DFT results

1. 4H-SiC (space group P6$_3$mc), F–vacancy complex (F$_\text{i}$–V$_\text{Si}$), 4H polytype, charge 0, spin 3/2, on the hexagonal site of Si, about Cs symmetry, nucleus: C with 4 Si at 1.87 to 1.89 Å, 2.87 Å from the atom with the most spin, mean of 3 alike: HSE (remark: a state with opposed spins is lower; not HSE06's ground state) ¹³C isotropic hyperfine parameter a$_{iso}$ 6.27 MHz, dipolar part of the ¹³C hyperfine interaction, (A∥ − A$_{iso}$)/2 1.32 MHz, net spin within the atom's Voronoi cell 0.035 electrons, s-projected spin magnetization within the atom's PAW sphere 0.003 electrons, integrated p spin density inside the atomic PAW sphere 0.019 electrons